First-principles data

gas-phase protolysis IrCp(CO)2 + CH3OH → Ir(CH3O)(CO)2 + CpH
functional: ωB97X-D3(BJ)
molar reaction entropy Δ<sub>r</sub>S at T = 298 K and p = 1 bar: 21.2 J/(mol K)
zero-point energy correction to the reaction enthalpy: -3.1 kJ/mol